Simulation summary

Calculations on Ga-As bond breaking by H2O in the water-solvated Ga(OH)2(H2O)-AsH2 cluster model of GaAs (4 extra explicit H2O, pure water, hydrolysis reaction) with PBE0-D3(BJ)/SMD//B3LYP-D4 (remark: this method missed its lab check; the change with temperature is unreliable; the metal has fewer neighbors than in many solids, so may react far more easily than its film; the metal may hold too few waters; ωB97M-V's barriers on metals are below measured ones) yield a log10 of the Eyring rate per bond in s⁻¹ (80 °C, in pure water) of 2.1 and a log10 of the Eyring rate per bond in s⁻¹ (160 °C, in pure water) of 2.6.
With ωB97M-V/C-PCM//B3LYP-D4, we obtain for the Si–O bond-breaking reaction in NH3-assisted aqueous hydrolysis of a low-k organosilicate, modeled by the Si(CH3)(OH)2-OSiH3 cluster (1 M etchant, 3 more waters treated explicitly, associative channel) (remark: this method missed its lab check; the change with temperature is unreliable) a log10 of the Eyring rate per bond in s⁻¹ (80 °C, 1 mol/L of etchant) of 0.4.
With r2SCAN-D4/SMD//B3LYP-D4, we obtain for Ti–N bond cleavage in Ti(OH)3-NHTi(OH)3 (a cluster model of an oxidized titanium nitride surface) by HBr in aqueous solution (reactants plus 3 explicit H2O, preformed etchant complex conc. 1 M, incoming group attaches to the metal first) (remark: this method missed its lab check; the change with temperature is unreliable; the metal has fewer neighbors than in many solids, so may react far more easily than its film; the metal may hold too few waters; ωB97M-V's barriers on metals are below measured ones; forms with a further bridge, which can be much lower, were left out) a log10 of the Eyring rate per bond in s⁻¹ (80 °C, 1 mol/L of preassociated etchant) of 7.4.
Calculations on the aqueous cleavage of the Si-C bond of Si(OH)3-C≡CH (a cluster model of a low-k film, as made or after a plasma) by OH⁻ (1 M etchant, 3 more waters treated explicitly, associative channel) with LC-ωPBE-D3(BJ)/SMD//B3LYP-D4 (remark: this method missed its lab check; the change with temperature is unreliable) yield a log10 of the Eyring rate per bond in s⁻¹ (80 °C, 1 mol/L of etchant) of 4.1.
Calculations on the aqueous cleavage of the Si-C bond of Si(OH)3-CH2SiH3 (a cluster model of SiC or SiCO) by water (helped by NH3) (3 further explicit waters, etchant at 1 mol/L, associative path) with r2SCAN-D4/SMD//B3LYP-D4 (remark: this method missed its lab check; the change with temperature is unreliable) yield a log10 of the Eyring rate per bond in s⁻¹ (80 °C, 1 mol/L of etchant) of -7.5.
Calculations on Ge–Ge bond cleavage in GeH2(GeH3)-GeH3 (Ge cluster model) by H2O, assisted by H3PO4, in aqueous solution (microsolvated by 3 additional H2O, c(etchant) = 1 mol/L, direct path without an adduct) with PBE0-D3(BJ)/SMD//B3LYP-D4 (remark: this method missed its lab check; the change with temperature is unreliable; ωB97M-V's barriers for Ge and SiGe are far above those from measured etch rates) yield a log10 of the Eyring rate per bond in s⁻¹ (80 °C, 1 mol/L of etchant) of -15.2 and a log10 of the Eyring rate per bond in s⁻¹ (160 °C, 1 mol/L of etchant) of -11.9.
Calculations on the Mo–O bond-breaking reaction in the etching of MoO3 by aqueous HF2⁻ with NH4⁺, modeled by the MoO2(OH)-OMoO2OH cluster (reactants plus 3 explicit H2O, preformed etchant complex conc. 1 M, incoming group attaches to the metal first) with PBE0-D3(BJ)/SMD//B3LYP-D4 (remark: this method missed its lab check; the change with temperature is unreliable; the metal has fewer neighbors than in many solids, so may react far more easily than its film; the metal may hold too few waters; ωB97M-V's barriers on metals are below measured ones; forms with a further bridge, which can be much lower, were left out) yield a log10 of the Eyring rate per bond in s⁻¹ (80 °C, 1 mol/L of preassociated etchant) of 9.3.
With PBE0-D3(BJ)/SMD//B3LYP-D4, we obtain for the aqueous cleavage of the Ge-H bond of GeH2(SiH3)-H (a cluster model of SiGe) by F⁻ (3 further explicit waters, etchant at 1 mol/L, direct path with no adduct) (remark: this method missed its lab check; the change with temperature is unreliable; ωB97M-V's barriers for Ge and SiGe are far above those from measured etch rates) a log10 of the Eyring rate per bond in s⁻¹ (80 °C, 1 mol/L of etchant) of -14.7.